Calculated properties

rhombohedral zirconium tantalum chromium nitride (ZrTa3CrN5) in R3m by MACE-MPA-0 (machine-learned potential) -> energy of formation -1.01 eV/atom
orthorhombic yttrium nickel germanide (YNiGe2) in Cmcm by GGA-PBEsol -> energy of formation -0.78 eV/atom
orthorhombic Ag2BiSbSe4 in Cmme by GGA-PBEsol -> energy of formation -0.18 eV/atom
trigonal Hg2Mn2SeTe3 in P3m1 by r²SCAN -> energy of formation -0.38 eV/atom
CoCu6 in R-3 by optB88-vdW (remark: doubtful: it includes the strain energy of another functional's geometry) -> energy of formation 0.09 eV/atom
trigonal niobium tin platinum sulfide (NbSnPtS6) in P3m1 by rev-vdW-DF2 -> energy of formation -0.69 eV/atom
triclinic TiSnSe4O12 in P-1 by MACE-MPA-0 (machine-learned potential) -> energy of formation -1.45 eV/atom
tetragonal NaBaOH in P4/nmm by r²SCAN -> energy of formation -1.50 eV/atom
C5H8F4N2O in C2/c by TM (remark: doubtful: it includes the strain energy of another functional's geometry) -> energy of formation -0.26 eV/atom
trigonal lead strontium tantalum oxide (Pb3SrTa2O9) in P-3m1 by SevenNet-l3i5 (machine-learned potential) -> energy of formation -2.17 eV/atom
monoclinic Hf-Au-Hg compound HfAu4Hg in C2/m by GGA-PBEsol -> energy of formation -0.31 eV/atom
trigonal Ir-Co-Ag compound Ir2Co3Ag in P3m1 by PET-OMat-S (machine-learned potential) -> energy of formation 0.15 eV/atom
Pd2CuSn in Pmmm by GGA-PBEsol -> energy of formation -0.37 eV/atom
cubic Ta-Ni-Ag-Al compound TaNiAgAl in F-43m by HSE -> energy of formation 0.06 eV/atom
tetragonal manganese copper gallium nitride (Mn2CuGaN) in P4/mmm by GGA-PBEsol (remark: not the ground state) -> energy of formation -0.18 eV/atom
monoclinic C4H4As8 in P2_1/c by r²SCAN+D3(BJ) (remark: doubtful: it includes the strain energy of another functional's geometry) -> energy of formation 0.24 eV/atom
tetragonal cadmium aluminum telluride (CdAl2Te4) in P-42m by LDA -> energy of formation -0.40 eV/atom
rhombohedral calcium zirconium nickel antimonide (CaZrNi2Sb2) in R3m by WC (remark: doubtful: it includes the strain energy of another functional's geometry) -> energy of formation -0.77 eV/atom
monoclinic Zn4SbP3I4 in Cm by PET-OMAD-S+D3(BJ) (machine-learned potential) -> energy of formation -0.44 eV/atom
monoclinic Y4Li4Se3STe4 in Pm by r²SCAN+SOC (remark: doubtful: it includes the strain energy of another functional's geometry) -> energy of formation -1.70 eV/atom
tetragonal Cd-Lu-Ga compound Cd3Lu4Ga in P4/mmm by PET-OMAD-S (machine-learned potential) -> energy of formation -0.41 eV/atom
tetragonal Rh-Ag-Au-Zn compound Rh6AgAuZn4 in I4/mmm by HSE (remark: doubtful: it includes the strain energy of another functional's geometry) -> energy of formation -0.23 eV/atom
orthorhombic Pt-Cu-Al compound PtCuAl2 in Cmme by LDA (remark: doubtful: it includes the strain energy of another functional's geometry) -> energy of formation -0.64 eV/atom
orthorhombic rubidium indium iodide (RbIn3I4) in Cmmm by vdW-DF3-opt1 -> energy of formation -0.96 eV/atom